Simulation summary

Crystal  Space group  Case  Theory  Result
rhombohedral cesium indium bromide (CsInBr2)  R-3m, rhombohedral  biaxially strained by +2.25% in the (0001) plane  PBEsol  min. optical phonon freq. at Γ (imag. as negative) 29.43 cm⁻¹; ε∞ (isotropic average) 3.786; static refractive index n(0) averaged over directions 1.946; birefringence Δn (ne − no) -0.127
orthorhombic Na2SICl3Br2  Fmm2, orthorhombic  -  r2SCAN  min. optical phonon freq. at Γ (imag. as negative) -41.52 cm⁻¹; ε∞ (isotropic average) 4.151; static refractive index n(0) averaged over directions 2.037
Hf2Ti2Ru  R-3m  on the lattice of Ti2Nb2Ru  PBEsol  min. optical phonon freq. at Γ (imag. as negative) 124.9 cm⁻¹
FrAgF5  C2/m  +2% biaxial strain in the (010) plane, other dimensions held  PBEsol  min. optical phonon freq. at Γ (imag. as negative) 27.51 cm⁻¹
tetragonal cadmium zinc sulfide (Cd4ZnS5)  I-4m2, tetragonal  -  HSE06  min. optical phonon freq. at Γ (imag. as negative) 45.09 cm⁻¹
CdHgSe2  Cm  +1.5% biaxial strain in the (001) plane, other dimensions held  PET-MAD-S 1.6+D3(BJ) (machine-learned potential)  min. optical phonon freq. at Γ (imag. as negative) 18.42 cm⁻¹
NaBa2SbO  P4/mmm  -  MACE-MPA-0 (machine-learned potential)  min. optical phonon freq. at Γ (imag. as negative) 38.85 cm⁻¹
chalcopyrite CuInTe2  -  +3.6% shear deformation between [110] and [001]  CHGNet 0.3.0 (machine-learned potential)  min. optical phonon freq. at Γ (imag. as negative) 18.98 cm⁻¹
trigonal magnesium mercury sulfide (MgHgS2)  P3m1, trigonal  -  LDA+SOC  min. optical phonon freq. at Γ (imag. as negative) 24.13 cm⁻¹
orthorhombic intermetallic La2PdCu  Amm2, orthorhombic  -  MACE-MPA-0 (machine-learned potential)  min. optical phonon freq. at Γ (imag. as negative) 63.53 cm⁻¹
trigonal ZrSi4C5  P3m1, trigonal  -  GFN1-xTB (tight binding)  min. optical phonon freq. at Γ (imag. as negative) 52.76 cm⁻¹
tetragonal Cs4OI2  I4/mmm, tetragonal  -  PBEsol  min. optical phonon freq. at Γ (imag. as negative) 25.15 cm⁻¹